With rev-vdW-DF2, we obtain for Al2TeSe (R3m) (remark: without LO-TO splitting) a maximum zone-center phonon frequency (no LO-TO splitting) of 438 cm^-1.

Calculations on MgCdNiO₃ (Cmc2₁, orthorhombic) (on the lattice of MgCdZnO3) with PBEsol yield a calculated VBM–CBM gap of 0.00 eV.